Calculations on the 121Sb Mössbauer spectrum of SbF5 (space group C2/c) with r2SCAN+rVV10 yield an isomeric shift of Sb referred to InSb of 9.06 mm/s, a signed quadrupole coupling constant (QCC) of Sb of -14.61 mm/s, an electric field gradient Vzz at Sb of 33.3 ×10²¹ V/m² and a Sb quadrupolar asymmetry parameter ηQ of 0.01.
With r2SCAN, we obtain for the 121Sb Mössbauer spectrum of platinum rhodium antimonide Pt2RhSb (space group Cmmm) an isomeric shift of Sb referred to InSb of 0.63 mm/s, a signed quadrupole coupling constant (QCC) of Sb of 4.96 mm/s, an electric field gradient Vzz at Sb of -11.3 ×10²¹ V/m² and a Sb quadrupolar asymmetry parameter ηQ of 0.22.